Calculated properties

Crystal  Space group  Case  Theory  Remark  Result
Ga4SiO8  C2/m  Al on Si's site  HSE06  further charges may be stable  ε(+/0) − Ev 0.48 eV; Ec − ε(+/0) 4.11 eV; ε(0/-) − Ev 0.69 eV; Ec − ε(0/-) 3.91 eV
ordered BaSe0.25S0.75  Cmmm  Cl(S), Wyckoff site 4e at 0.25, 0.25, 0, growth conditions giving the lowest defect formation energy  r²SCAN+rVV10 with HSE06 band edges  further charges may be stable  defect formation enthalpy with the Fermi energy at midgap -1.26 eV
rutile TiO2  -  (V(Ti) + V(O)) complex  HSE06  sensitive to the host's soft mode; the host may rearrange around v_O–v_Ti(+1); the host may rearrange around v_Ti(-1)  E_bind ((V(O)-V(Ti))⁺ formed from V(O)²⁺ + V(Ti)⁻, isolated defects minus complex) 1.37 eV
Cu2In2Se3S  C2  F(Se), on the 2a site, fractional coordinates 0, 0.77, 0  r²SCAN with HSE06 band edges  -  ε(+/0) − Ev 0.87 eV; Ec − ε(+/0) 0.01 eV